We ran r2SCAN + spin-orbit coupling on Li3Rh3GeO8 (R-3m) and found that its valence spin splitting is 0.00 meV, its valence spin splitting coefficient α is 0.00 eV Å, its conduction spin splitting is 0.00 meV and its conduction spin splitting coefficient α is 0.00 eV Å.

When monoclinic Ag₂Te₃S (Cc, No. 9) is calculated with r2SCAN+rVV10, the energy above hull is 50 meV/atom, the cohesive energy is 2.83 eV/atom, the density is 6.69 g/cm³ and the formation energy with spin-orbit coupling is 0.000 eV/atom.

When TlAgV2O6 (C2/c) is calculated with DFT-r2SCAN, the r2SCAN gap without the coupling is 2.38 eV.

When C13H11BrO2S (P-1) is calculated with r2SCAN+rVV10, the formation energy is -0.1 eV per atom.